Q: What does RPBE//rev-vdW-DF2 give for an HEtCp molecule adsorbed on the (110) surface of molybdenum (EtCpH: 1-ethylcyclopentadiene) (remark: the same calculation in rev-vdW-DF2 missed its lab check)?
A: The adsorption energy (negative values indicate binding) is -0.81 eV and the ΔE_form (ref. CH4(g) and H2(g)) is 7.14 eV.

Task: estimate the r²SCAN on r²SCAN+rVV10 geometries result for a surface Al atom (bonded to 3 N, and to S of the adsorbate; level with the adsorbate-free surface's top heavy atom; Al-N 1.85 to 1.91 Å, Al-adsorbate S 2.39 Å) beside reacted EtSH (split into C2H5S (on Al) and H (on N)) on pristine AlN (10-10) facet (surface coverage 1.08 nm⁻²) (remark: other products may be lower).
Answer: ground-state partial charge on Al from Bader analysis 2.37 e and Bader charge on Al in the core-hole state, including the charge of the hole 2.46 e

Q: What does DFT-r2SCAN give for As-doped wurtzite AlN (4.17% anion substitution) (fully relaxed Al48N46As2 supercell) (remark: the same calculation in r2SCAN+rVV10 missed its lab check)?
A: The high-frequency relative permittivity ε∞ perpendicular to c is 4.42 and the extraordinary component of the high-frequency dielectric tensor, E ∥ c is 4.69.

Task: estimate the ωB97M-V//ωB97X-D3(BJ) result for gaseous SiF2Cl (name: chlorodifluorosilyl radical).
Answer: Si 3s component of the MO hosting the attached electron after geometry relaxation of the anion 39 %, Si 3p component of the MO hosting the attached electron after geometry relaxation of the anion 28 %, Cl 3p component of the MO hosting the attached electron after geometry relaxation of the anion 17 %, F 2p component of the MO hosting the attached electron after geometry relaxation of the anion 12 %, excess-electron MO fraction outside the free atoms' occupied AO shells (optimized anion) 4 % and excess-electron orbital RMS radius (optimised anion) 1.8 Å

Task: estimate the r²SCAN+rVV10 result for EtNH2 adsorbed on Si(100)-(2×1), with one H on each dimer atom (undissociated, 0.85 molecules/nm²).
Answer: smallest interatomic distance between non-bonded adsorbate H and surface H atoms 2.20 Å

Q: What does LC-ωPBE-D3(BJ)/SMD//B3LYP-D4 give for water-induced Si–O bond rupture in a low-κ organosilicate modeled as a Si(OSiH3)(CH3)2-OSiH3 cluster in aqueous solution (alternative associative route rather than the lowest found, in neat water with 3 additional explicit waters) (remark: this method missed its lab check)?
A: The free energy of activation ΔG_act (25 °C, max. rise from reactants or any prior minimum) is 131.1 kJ mol⁻¹.

Q: What does r²SCAN+rVV10 give for polar orthorhombic (Pca21) ZrO2 with Gd on 6.25% of the cation sites and compensating vacancies on 1.56% of the O sites ((111) layer under equibiaxial strain of -2%, one Zr30Gd2O63 special quasi-random cell, domain-wall-free polarization reversal through the tetragonal phase) (remark: the polar phase is strongly distorted)?
A: The average displacement of the anions with respect to the cations is 0.454 Å and the path-averaged effective charge of an anion is -2.01 e.

Task: estimate the DD-RSH-CAM result for Ba on Si's site in Si2ON2 in Cmc21 (remark: this charge state isn't settled).
Answer: distance between Ba and its nearest neighbor O in the 0 charge state 2.25 Å, Ba dopant offset from the lattice site at q = 0 2.39 Å, distance between Ba and its nearest neighbor O in the -1 charge state 2.28 Å, Ba dopant offset from the lattice site at q = -1 2.20 Å, distance between Ba and its nearest neighbor O in the -2 charge state 2.29 Å and Ba dopant offset from the lattice site at q = -2 1.59 Å

Q: What does transition-state theory on optB88-vdW//r²SCAN+rVV10 give for the reaction [C4H10O3Si]H* + Ru(EtCp)2 → [C4H10O3Si]Ru(EtCp)* + EtCpH (Ru(EtCp)2 = bis(ethylcyclopentadienyl)ruthenium) at a full inhibitor layer of butyltrihydroxysilane (bound by Si(nBu)(OH)3 + NH2* → SiC4H11O3* + NH3; 3.4 per nm²) on a-Si3N4 with an areal density of 4.3 per nm² for NH2 and 4.3 per nm² for NH (A = 1.16 nm², P = 10 Pa) (remark: not checked against measurements; its edge-sharing tetrahedra may be unusually reactive; one patch of a glass that a learned potential made; the slab has a lower form; with estimated vibrations)?
A: The common logarithm of the net per-site reaction rate in s⁻¹ at 150 °C, competition from other reactions ignored is -22.4, the common logarithm of the net per-site reaction rate in s⁻¹ at 250 °C, competition from other reactions ignored is -18.3 and the common logarithm of the net per-site reaction rate in s⁻¹ at 350 °C, competition from other reactions ignored is -15.6.

Task: estimate the r²SCAN on r²SCAN+rVV10 geometries result for a surface O atom (bonded to H and Hf, and to Hf of the adsorbate; level with the adsorbate-free surface's top heavy atom; one of 2 alike) beside intact adsorbed HfI4 on am-HfO2 with a surface OH concentration of 6.7 per nm² (surface coverage 0.84 nm⁻²) (remark: one small patch, and a learned potential made the glass).
Answer: ground-state partial charge on O from Bader analysis -1.30 e and Bader charge on O in the core-hole state, including the charge of the hole -0.82 e

Q: What does DFT-PBEsol give for the band of the O-H stretch of OH bonded to Hf (the higher in wavenumber of 2 such; one mode per cell) at the reacting site after the step Hf-O-H* + SiH3(NiPr2) → Hf-O-SiH3* + HNiPr2 (earlier: HfCl4 binds at O-H and loses Cl as HCl, then H2O replaces the grafted group's Cl with OH, releasing HCl (three times)) on (101)-oriented alpha-cristobalite SiO2 with 4.9 Q3 Si-OH surface sites per nm² (1.6 nm² supercell) (remark: not checked against measurements; the product may have lower forms; rough, from few k-points)?
A: The IR band intensity per simulation cell (sum over both field directions parallel to the surface) is 150 km/mol.

Task: estimate the r²SCAN+rVV10 result for the ligand transfer F* + GeCl4 → Cl* + GeFCl3, which hands Cl to a top Zr atom (originally bonded to 5 F and 3 O) on F-terminated m-ZrO2(-111) (18.0 F nm⁻²) (surface unit cell of 1.33 nm²) (remark: the starting site has a lower form; the surface is metastable, as it has a lower form).
Answer: d_Cl-Zr (new bond, product) 2.36 Å

Q: What does DFT-r2SCAN give for an O atom (bonded to 2 In and 1 Ga; 3.20 Å from the defect) at an O vacancy (charge 0; the missing O was bonded to 2 In and 2 Zn; nearest metals In at 1.8 Å, In at 2.2 Å, Zn at 2.4 Å, Zn at 3.0 Å and Zn at 3.4 Å) in amorphous In-Ga-Zn oxide (In:Ga:Zn = 1:1:4) (remark: not checked against measurements; a learned potential made the glass; it may ionize in a larger cell; with the core hole its sign may differ)?
A: The O 1s binding energy shift without final-state effects, relative to the O average in the defect-free film is -0.09 eV and the defect-induced initial-state shift in the O 1s binding energy of the same atom is 0.18 eV.

Q: What does DFT-HSE06 give for a vacancy of O next to interstitial H in HfSiO4 in I41/amd (charge -2, spin 1/2, about C1 symmetry, nucleus: Hf with 1 H at 1.86 Å and 6 O at 2.20 to 2.64 Å, with the most spin) (remark: hardly checked against measurements for such a metal; the orbital term is left out, and may be large; the isotropic part lacks core polarization)?
A: The principal component of A(¹⁷⁷Hf) with the smallest absolute value is -24.7 MHz, the ¹⁷⁷Hf A-tensor eigenvalue of intermediate magnitude is -39.7 MHz and the largest-magnitude principal value of the ¹⁷⁷Hf hyperfine tensor is -60.0 MHz.

Q: What does LAK with a full core hole on r²SCAN geometries give for an O atom (neighbours Zn at 1.94 Å (which has 4 O), Zn at 2.02 Å (5 O), Zn at 2.03 Å (4 O), Zn at 2.07 Å (4 O)) in amorphous indium-zinc oxide (1:3 In:Zn) (defect-free quenched configuration #2, spectral broadening 1 eV, measured ZnO peak used as the energy calibration standard) (remark: such values missed their lab check; a learned potential made the glass)?
A: The O K-edge absorption onset at a cross section of 0.25 Mb is 532.05 eV, the O K-edge XAS centroid (528–548 eV) is 538.53 eV, the location of the 1st of 3 maxima in the O K-edge absorption cross-section is 533.9 eV, the energy of the 2nd of 3 peaks in the O K-edge XANES is 542.3 eV and the O K-edge absorption peak energy (3rd of 3 peaks) is 546.9 eV.

Task: estimate the DFT-r2SCAN result for a ruthenium substitutional on aluminum in alpha-Al2O3 in No. 167 (lowest-energy configuration for each charge state) (remark: the supercell may bias an open shell's anisotropy; not checked against measurements).
Answer: algebraically smallest eigenvalue of Pij, the elastic dipole tensor, in the +1 charge state with EF at the valence-band edge (positive if the crystal expands) 6.1 eV, median eigenvalue of Pij for q = +1 and EF = Ev (positive = lattice expansion) 8.4 eV and most positive principal value of the elastic dipole tensor for charge state +1, Fermi level pinned at the VBM (positive for an expansive defect) 15.3 eV

Q: What does ωB97M-V//ωB97X-D3(BJ) give for the gas-phase dissociation MoCl5(NHtBu) → MoCl5 + NHtBu (remark: not checked against measurements; the neutral has a lower form)?
A: The 0 K bond dissociation energy is 1.18 eV.

Task: estimate the BEEF-vdW on rescaled rev-vdW-DF2 geometries result for Cl replacing one Rh atom at a depth of 3.3 Å in Si-terminated RhSi(011) (MnP structure) (chlorine atom shifts off its nominal site on relaxing, crystal axes b < a < c) (remark: the same calculation in rev-vdW-DF2 missed its lab check on pure metals; a whole plane shifted sideways, so it may depend on the slab's size).
Answer: substitutional formation energy E_f (μ_Cl from gaseous HCl minus 1/2 H2, μ_Rh from bulk solid Rh) 4.72 eV

Task: estimate the r²SCAN-D4//ωB97X-D3(BJ) result for the gas-phase dissociative ionization e⁻ + AlMe(OAc) → Al(OAc)⁺ + CH3 + 2 e⁻ (remark: not checked against measurements).
Answer: thermochemical onset at 0 K 9.64 eV

Task: estimate the RPBE//r²SCAN+rVV10 result for the reaction 1/2 Cl2(g) → Cl(surface) on clean W(110) surface after uptake of 14.2 Cl atoms/nm² (surface unit cell of 0.85 nm²) (remark: r2SCAN+rVV10 missed its lab check; a rebuilt layer, which a real surface needn't reach).
Answer: mean reaction energy between zero coverage and this coverage -1.54 eV and average ΔE of reaction over the coverage range from 10.6 per nm² to the present coverage -0.61 eV

Q: What does HSE06//r²SCAN+rVV10 give for the removal of one surface atom as In(g) on InP (110) surface, bare before adsorption, with 5.4 × 10¹⁴ F atoms/cm² adsorbed (surface unit cell of 1.47 nm²) (remark: not checked against measurements; a rebuilt layer, which a real surface needn't reach; an upper bound)?
A: The minimum removal energy over the sites sampled, any ligands coming from the surface is 5.44 eV.

Q: What does DFT-r2SCAN give for a carbon interstitial in zinc-blende GaAs in No. 216 (remark: this charge state isn't settled)?
A: The Bader charge of the C atom in charge state 0 is -1.18 e.

Q: What does HSE06 (relaxed in HSE06) give for F on O's site in amorphous In-Ga-Zn oxide (In:Ga:Zn = 1:1:2) (at an O site originally bonded to Zn at 1.97 Å, Zn at 2.07 Å, In at 2.13 Å, In at 2.29 Å) (remark: a learned potential made the glass; not checked against measurements; one site in one model)?
A: The ΔE for filling V_O with ½F2 (q = 0 → +1, EF = E_CBM, negative if favorable) is -4.30 eV and the ΔE for filling V_O with ½F2 (q = +2 → +1, EF = E_CBM, negative if favorable) is -5.25 eV.

Q: What does DFT-r2SCAN give for an O atom (bonded to 1 In, 2 Ga and 1 Zn; 2.65 Å from the defect) at an O vacancy (charge 0; the missing O was bonded to 2 In and 2 Zn; nearest metals Zn at 1.5 Å, Zn at 1.9 Å, In at 1.9 Å, In at 2.4 Å and Ga at 3.5 Å) in a-InGaZnO4 (cooling rate 270 K/ps) (remark: not checked against measurements; a learned potential made the glass; with the core hole its sign may differ)?
A: The O 1s binding energy shift without final-state effects, relative to the O average in the defect-free film is 0.31 eV and the defect-induced initial-state shift in the O 1s binding energy of the same atom is 0.22 eV.

Task: estimate the scalar-relativistic CCSD(T) result for an isolated pair of neutral In and W atoms (lowest electronic state found, relative to the separate atoms) (remark: not checked against measurements; lacks spin-orbit coupling, which matters here; less sure, as one determinant describes the pair poorly).
Answer: interatomic potential energy U(r) at r = 1.8 Å 9.632 eV

Q: What does rev-vdW-DF2 give for a CCHC surface species on C54-TiSi2(131) with Si and Ti in the outermost layer (axis lengths a < b < c)?
A: The Bader net charge Q_ads is -2.84 e, the Δφ on adsorption at 1.11 nm² per adsorbate is 0.12 eV and the maximum harmonic vibrational wavenumber of the adsorbate is 2906 cm^-1.

Task: estimate the ωB97X-D3(BJ) result for the gas-phase oxidative addition RhCp + CH3OH → RhH(CH3O)Cp.
Answer: ΔS‡(298 K, 1 bar) from separated reactants on the triplet surface -139.8 J/(mol K) and ZPE correction to ΔH‡ (triplet surface, relative to separated reactants) -9.2 kJ mol⁻¹

Task: estimate the HISS result for a Ga dangling bond with two As and one O back-bond near the Al2O3/Ga-terminated GaAs(001) interface (0.5 Å into the GaAs from interface 2, the lower cation-terminated (001) face of GaAs against Al2O3, total charge +1, reaction: Ga-H → bare Ga + H in a nearby bond) (remark: one path at one site in one model; not checked against measurements).
Answer: energy of the transition state relative to the neutral passivated site alone and a hole at the valence edge of GaAs 1.59 eV and energy of the final state relative to the neutral passivated site alone and a hole at the valence edge of GaAs 1.43 eV

Q: What does PBE0-D3(BJ) give for gaseous ZrH2 (remark: a ground state's spin is unsure)?
A: The permanent electric dipole moment is 2.51 D, the orbital energy of the HOMO is -5.07 eV, the calculated ε_LUMO − ε_HOMO is 3.05 eV, the zero-point vibrational energy (ZPVE) is 22.9 kJ mol⁻¹, the standard molar entropy S°_m(298 K) is 237 J/(mol K) and the wavenumber of the strongest IR-active mode in the harmonic approximation is 1608 cm^-1.

Q: What does ωB97M-V//ωB97X-D3(BJ) give for the gas-phase dissociation SiFClI⁻ → SiFCl⁻ + I (remark: not checked against measurements)?
A: The dissociation energy D_0 is 3.50 eV.

Task: estimate the r²SCAN+rVV10 result for the etch step (*Ge)SiF3 + HF(g) → *GeH + SiF4(g) (HF breaking the last Si-Ge back bond; once the site has reacted with 2 HF) on Si0.5Ge0.5(100)-(2×1), with one H on each dimer atom (at a site where one Si atom starts bonded to F at 1.58, F at 1.59, F at 1.59, Ge at 2.37 Å, 1.22 nm² cell) (remark: not checked against measurements; one random arrangement of the alloy).
Answer: binding energy of the reactant on the surface before reaction (negative if bound) -0.28 eV, reaction energy from the separated reactants to the separated products -1.34 eV, reaction energy to the adsorbed products, referenced to the separated reactants, excluding desorption -1.63 eV and product desorption energy 0.29 eV

Task: estimate the PBEsol (partly with r²SCAN force constants) + T-matrix and Boltzmann transport result for interstitial C in BN in F-43m (charge +1, 1 unpaired electron, no free-carrier scattering, 1e20 defects/cm³) (remark: the same calculation in r2SCAN missed its lab check on dopants that give free carriers; the defect's scattering is probably a little low; leaves out scattering by the defect's spin or reorientation; from a small supercell, whose images affect the defect strongly).
Answer: lattice thermal conductivity reduction at room temperature 57 % and added lattice thermal resistivity Δ(1/κL) at room temperature 1.5 m K/kW